First-principles data

With transition-state theory on rev-vdW-DF2//r2SCAN+rVV10, we obtain for the reaction O-H* + InCp → O-In* + CpH (InCp = (cyclopentadienyl)indium) on non-crystalline SiO2 with 4.1 surface OH groups per square nanometer (A = 1.45 nm², P = 10 Pa) (remark: this method missed its lab check on sticking probabilities; one patch of a glass that a learned potential made; the slab has a lower form) a log10 of the reverse rate constant in s⁻¹ (250 °C) of 7.9 and a log10 of the reaction probability per collision (250 °C) of -3.1.
Calculations on gaseous TiCp2 (name: bis(cyclopentadienyl)titanium) with ωB97M-V without VV10//ωB97X-D3(BJ) (remark: not checked against measurements) yield a mean static electronic polarizability of 19.5 Å³.
Calculations on an O atom (in O2; bonded to O, and to N of the surface) of reacted O3 (split into O (on Si) and O2 (on N and Si)) on bare β-Si3N4 (0001) surface (surface coverage 0.67 nm⁻²) with PBEsol ΔSCF on r2SCAN+rVV10 geometries (remark: its lab check passed, but had no case like this; the surface is metastable, as it has a lower form; other products may be lower; less sure, as electrons probably drifted into a level that the hole pulls down) yield a core-level O 1s binding energy (from the vacuum level of the adsorbate-free surface, calibrated to one measured line) of 538.72 eV.
With r2SCAN+rVV10, we obtain for an unsupported (001) nanosheet comprising 6 cationic layers of orthorhombic Pca21-ZrO2 ([001] polar axis, two-sided HF adsorption, 2 per side per 27 Å² cell, sides defined by the as-cut polarization) (remark: not checked against measurements; the film left that phase as it relaxed, and what it became depends on the search) an effective coordination number in cation layer 1 (counted from the polarization's positive face) of 6.8, an effective coordination number in cation layer 2 (counted from the polarization's positive face) of 6.7, an effective coordination number in cation layer 3 (counted from the polarization's positive face) of 6.7, an effective coordination number in cation layer 4 (counted from the polarization's positive face) of 6.7, an effective coordination number in cation layer 5 (counted from the polarization's positive face) of 6.7 and an effective coordination number in cation layer 6 (counted from the polarization's positive face) of 6.8.
With B3LYP-D4/C-PCM with 12 explicit outer waters, we obtain for [Cr(OH)2(H2O)4]+ (solvent: water) (octahedral, S = 3/2) a mean bond length from Cr to hydroxide of 1.935 Å, a mean bond length from Cr to water of 2.046 Å, a mean number of hydrogen bonds donated to the outer waters of 9.3 and a mean number of hydrogen bonds accepted from the outer waters of 5.
With transition-state theory on rev-vdW-DF2//r2SCAN+rVV10, we obtain for the reaction O-H* + Hf(NMe2)4 → O-Hf(NMe2)3* + HNMe2 (Hf(NMe2)4 = tetrakis(dimethylamido)hafnium) at a full inhibitor layer of (dimethylamino)trimethylsilane (bound by SiMe3(NMe2) + H* → SiC3H9* + C2H7N; 2.7 per nm²), less one molecule per cell, on amorphous WO3 with 4.1 × 10¹⁴ OH/cm² (model of W native oxide) (A = 1.46 nm², P = 10 Pa) (remark: not checked against measurements; from a constrained structure, not a true saddle; may be too low, as electrons probably enter the slab's coarsely sampled conduction band; one patch of a glass that a learned potential made; the top may be a constrained point on the way into the layer; with estimated vibrations) a log10 of the net rate per site in s⁻¹, ignoring competing reactions (150 °C) of -17.6, a log10 of the net rate per site in s⁻¹, ignoring competing reactions (250 °C) of -15.3 and a log10 of the net rate per site in s⁻¹, ignoring competing reactions (350 °C) of -13.8.
Calculations on a free-standing (11-20)-cut membrane of corundum-structured Al2O3 (R-3c) comprising 6 cationic layers (top and bottom surfaces each with 4 H2O added per 36 Å², Miller indices of the 4.8 × 4.8 × 13.0 Å cell) with LDA on r2SCAN+rVV10 geometries (remark: the same calculation in r2SCAN+rVV10 missed its lab check) yield a surface energy (mean of both faces, relative to the crystal and free H2O at 0 K) of -1.1 J/m2 and an energy change from the bare film (per H2O taken up, negative if favorable) of -1.938 eV.
With r²SCAN, we obtain for an In atom (bonded to 5 O; 3.25 Å from the defect) at interstitial H (charge +1; as a hydroxyl; nearest metals Zn at 2.3 Å, Ga at 2.4 Å, Zn at 2.9 Å, Zn at 3.0 Å and In at 3.0 Å) in amorphous In-Ga-Zn oxide (In:Ga:Zn = 2:1:1) (remark: such values missed their lab check, which had only other elements; a learned potential made the glass; the structure isn't a minimum in HSE06) a quadrupole coupling C_Q of ¹¹⁵In of -368 MHz and a field-gradient asymmetry η of 0.62.
Calculations on oxygen ingress at the (110) face of niobium (from the most stable adsorbed state of O to its most stable absorbed state at depth ≤ 2.15 Å, at 1.6 atoms/nm²) with RPBE + harmonic transition-state theory on rescaled rev-vdW-DF2 geometries and vibrations yield a log10 of the rate constant in s⁻¹ (200 °C) of -7.1, a log10 of the rate constant in s⁻¹ (300 °C) of -3.7 and a log10 of the rate constant in s⁻¹ (400 °C) of -1.2.
Calculations on tetragonal (P42/nmc) HfO2 with Ca on 3.12% of the cation sites and compensating vacancies on 1.56% of the O sites (clamped to the polar phase's (111) plane at -2% biaxial strain, in its own lowest orientation, one quasi-random Hf31CaO63 cell) with PBEsol (remark: not checked against measurements; the tetragonal cell is distorted, and is tetragonal only on average; the atoms moved further after the cell was relaxed, which leaves some stress) yield a shortest edge of the pseudocubic cell of 5.103 Å, a middle edge of the pseudocubic cell of 5.104 Å and a longest edge of the pseudocubic cell of 5.240 Å.
With TASK, we obtain for a Si vacancy with added 2 H near the interface of Si3N4 on Si(001) (d_int = 3.8 Å (in Si, from interface #1)) (remark: one site in one model; the same calculation in HSE06 missed its lab check) a transition level above valence band of Si (+1/0) of 0.05 eV and a transition level above valence band of Si (0/-1) of 0.73 eV.
Calculations on an O atom (neighbours Ga at 1.87 Å (which has 4 O), In at 2.09 Å (5 O), In at 2.21 Å (5 O), In at 2.54 Å (4 O); 2.4 Å from the defect) at an O vacancy (charge 0; the missing O was bonded to 2 In and 1 Ga; nearest metals Ga at 1.9 Å, In at 1.9 Å, In at 2.4 Å, Zn at 3.3 Å and Zn at 3.4 Å) in low-density a-InGaZnO4 model with ρ = 4.75 g·cm⁻³ (spectrum broadened by 1 eV, photon energies calibrated using the experimental ZnO peak) with r2SCAN with a full core hole (remark: not checked against measurements; a learned potential made the glass; the structure isn't a minimum in HSE06) yield a peak cross-section of the O K-edge absorption (1st of 3 peaks) of 1.04 Mb, a peak cross-section of the O K-edge absorption (2nd of 3 peaks) of 0.71 Mb and a peak cross-section of the O K-edge absorption (3rd of 3 peaks) of 0.52 Mb.
With r2SCAN+rVV10, we obtain for the reaction Hf(NMe2)4 → C8H23HfN4* + H* (by C-H scission; Hf(NMe2)4 = tetrakis(dimethylamido)hafnium) at a full inhibitor layer of N,N-dimethylaniline (bound by PhNMe2 → C8H10N* + ½ H2; 1.9 per nm²) on clean (0001) facet of Ru (supercell area of 1.57 nm²) (remark: the inhibitors move aside, over an unknown barrier) a Bader charge of the reacting Ru atom at the transition state of 0.05 e, a Bader charge of the reacting C atom at the transition state of 0.35 e and a Bader charge of the reacting H atom at the transition state of -0.15 e.
With PBEsol on HSE06 geometries, we obtain for Co on Ga's site in β-Ga2O3 [C2/m] (charge -1, spin 3/2, on the Ga site with 6 O at a mean 2.00 Å, about Cs symmetry) a net spin on all the Co atoms of 2.62 electrons, a net spin on all the Ga atoms of -0.01 electrons and a net spin on all the O atoms of 0.39 electrons.
Calculations on the aqueous cleavage of the Ge-Ge bond of Ge(SiH3)2(OH)-GeH3 (a cluster model of SiGe) by OH⁻ (3 further explicit waters, etchant at 1 mol/L, associative path) with B3LYP-D4/C-PCM (remark: this method missed its lab check; ωB97M-V's barriers for Ge and SiGe are far above those from measured etch rates) yield a Gibbs energy rise at 25 °C (between the two points that set ωB97M-V's barrier) of 106.4 kJ/mol.
With HSE06, we obtain for an O vacancy with one H inside, in amorphous InZnO (cation ratio In:Zn = 2:1) (mean over 3 sites with 4 In around the site, Fermi level at the conduction band minimum, against ½O2 and ½H2) (remark: a learned potential made the glass; not checked against measurements) a formation energy (charge +1) of 2.30 eV.
Calculations on the gas-phase dissociation Ge(OH)(OiPr)⁺ → Ge(OiPr) + OH⁺ with ωB97M-V//ωB97X-D3(BJ) (remark: not checked against measurements) yield a dissociation energy at 0 K of 8.34 eV.
With B3LYP-D4/C-PCM with 12 explicit outer waters, we obtain for [Mn(C2H2N3)(H2O)5]+ (solvent: water) (octahedral, sextet, ligand bound by 1 ring N; ligand, in any protonation state: 1,2,4-triazole) a mean bond length from Mn to the ligand's ring N of 2.188 Å, a mean bond length from Mn to water of 2.253 Å, a number of hydrogen bonds donated to the outer waters of 9 and a number of hydrogen bonds accepted from the outer waters of 5.
Calculations on an O atom (bonded to 4 In; 3.86 Å from the defect) at interstitial H (charge -1; as a hydroxyl; nearest metals Zn at 2.5 Å, In at 2.5 Å, In at 2.5 Å, In at 2.7 Å and Zn at 2.9 Å) in amorphous indium gallium zinc oxide with an atomic ratio of In:Ga:Zn = 4:2:3 with r²SCAN (remark: such values missed their lab check; a learned potential made the glass; it may ionize in a larger cell; metals trap two of the electrons, and in HSE06 such forms are almost never as stable as charge +1) yield a quadrupole coupling C_Q of ¹⁷O of -2.80 MHz and a field-gradient asymmetry η of 0.32.
Calculations on Ru–I bond cleavage on electron attachment to gas-phase RuI giving I⁻ and neutral Ru with CCSD(T)//ωB97X-D3(BJ) (remark: not checked against measurements; an atom's spin-orbit lowering may be too small) yield a thermochemical threshold energy at 0 K of -0.38 eV.
With PBE0-D3(BJ)//ωB97X-D3(BJ), we obtain for gaseous IrCp(CO)(PH3) (name: carbonyl(cyclopentadienyl)(phosphine)iridium) (remark: not checked against measurements) a vertical ionization energy of 6.91 eV and an adiabatic ionization energy of 6.66 eV.
Calculations on a neutral Ne atom interacting with a neutral Ta atom in vacuum (lowest electronic state found, unrestricted calculation) with scalar-relativistic r2SCAN yield a net number of unpaired spins (0.25 Å apart) of 1, a net number of unpaired spins (0.3 Å apart) of 1, a net number of unpaired spins (0.35 Å apart) of 1, a net number of unpaired spins (0.4 Å apart) of 1, a net number of unpaired spins (0.45 Å apart) of 1 and a net number of unpaired spins (0.5 Å apart) of 1.
With r2SCAN+rVV10, we obtain for monoclinic (P21/c) Hf0.5Zr0.5O2 with Gd on 3.12% and Ga on 3.12% of cation sites and compensating vacancies on 1.56% of O sites (unstressed, disorder represented by a single Hf15Zr15GdGaO63 quasirandom cell) (remark: not checked against measurements) a shortest edge of the pseudocubic cell of 5.121 Å, a middle edge of the pseudocubic cell of 5.203 Å and a longest edge of the pseudocubic cell of 5.285 Å.
Calculations on polar orthorhombic (Pca21) Hf0.5Zr0.5O2 with Sc on 12.5% of the cation sites and Ta on 12.5% of the cation sites (stress-free, one quasi-random Hf12Zr12Sc4Ta4O64 cell) with PBEsol yield a mean static permittivity (at fixed strain) of 25.1, a static permittivity along the long axis a (at fixed strain) of 22.2, a static permittivity along b (at fixed strain) of 27.6 and a static permittivity along the polar axis c (at fixed strain) of 25.4.
With ωB97M-V//PBE0-D3(BJ), we obtain for the gas-phase reaction GeH3Cl → GeH3 + Cl a bond dissociation enthalpy at 298 K of 400.2 kJ/mol, a Gibbs energy of reaction at 298 K and 1 bar of 361 kJ/mol, a Gibbs energy of reaction at 500 K and 1 bar of 334 kJ/mol and a Gibbs energy of reaction at 700 K and 1 bar of 308 kJ/mol.
With r²SCAN, we obtain for an O atom (bonded to 1 Ga and 3 Zn; 3.35 Å from the defect) at an O vacancy (charge +2; the missing O was bonded to 1 Ga and 3 Zn; nearest metals Zn at 1.9 Å, Zn at 2.4 Å, Ga at 2.8 Å, Zn at 3.0 Å and Zn at 3.1 Å) in amorphous indium gallium zinc oxide with an atomic ratio of In:Ga:Zn = 1:3:6 (remark: not checked against measurements; a learned potential made the glass; without the cell's charged background, about 0.2 eV higher per unit of positive charge; with the core hole its sign may differ) an initial-state O 1s binding-energy shift (relative to its element's mean in the defect-free film) of 0.43 eV and an initial-state O 1s binding-energy shift (relative to the same atom without the defect) of -0.12 eV.
Calculations on the initial uptake of PCl3 with no inhibitor on Si(100)-(2×1), with one Cl on each dimer atom versus amorphous SiO2 with 4.1 OH per nm² (precursor at 10 Pa) with transition-state theory on optB88-vdW//r2SCAN+rVV10 (no better than guessing on published processes) (remark: r2SCAN+rVV10 missed its lab check on sticking probabilities; first steps on ideal surfaces, not a film's selectivity; one patch of a glass that a learned potential made; the limits are for a further step that takes 1 s or no time; the slab has a lower form; this approach missed its lab check on selectivity) yield a lower limit of log10 of the uptake rate on Cl-terminated Si over that on SiO2 (400 °C) of -16.4, a lower limit of log10 of the uptake rate on Cl-terminated Si over that on SiO2 (500 °C) of -16.0, a lower limit of log10 of the uptake rate on Cl-terminated Si over that on SiO2 (600 °C) of -15.8, a upper limit of log10 of the uptake rate on Cl-terminated Si over that on SiO2 (400 °C) of -8.9, a upper limit of log10 of the uptake rate on Cl-terminated Si over that on SiO2 (500 °C) of -7.7 and a upper limit of log10 of the uptake rate on Cl-terminated Si over that on SiO2 (600 °C) of -6.8.
With r²SCAN, we obtain for a zirconium-site vacancy in HZO [Pc, No. 7] (net spin moment: 1 μB for charge -1, 0 μB for charge -2) (remark: such values missed their lab check) an effective phonon energy (charge -1, along the -1/-2 configuration coordinate) of 35 meV, a relaxation energy (charge -2, from the geometry of charge -1) of 1.45 eV, a Huang Rhys factor (charge -2, from the geometry of charge -1) of 34, an effective phonon energy (charge -2, along the -1/-2 configuration coordinate) of 38 meV and an emission width at 0 K (electron capture at charge -1) of 0.60 eV.
With HSE06 on r2SCAN+rVV10 geometries, we obtain for wurtzite GaN with Ca on 4.17% of the cation sites and Nb on 2.08% of the cation sites (stress-free, one quasi-random Ga45Ca2NbN48 cell) (remark: this method missed its lab check) a calculated band gap (counting any defect levels) of 3.1 eV.
Calculations on the gas-phase dissociative electron attachment e⁻ + ScCl2(NEtMe) → ScCl2⁻ + NEtMe with PBE0-D3(BJ)//ωB97X-D3(BJ) (remark: not checked against measurements) yield a thermochemical threshold energy at 0 K of 2.34 eV.
Calculations on the gas-phase dissociative ionization e⁻ + Zr(OEt) → Zr⁺ + OEt + 2 e⁻ with B2GP-PLYP-D3(BJ)//ωB97X-D3(BJ) (remark: not checked against measurements; spin-contaminated; an atom's spin-orbit lowering may be too small; a structure keeps a stray imaginary mode) yield a thermochemical threshold energy at 0 K of 11.35 eV.
With r2SCAN+rVV10//rev-vdW-DF2, we obtain for CH3CH2CH2CH2 on the Si-terminated (111) surface of C54-phase TiSi2 (remark: the same calculation in rev-vdW-DF2 missed its lab check) a formation energy (against CH4(g) and H2(g)) of 2.24 eV.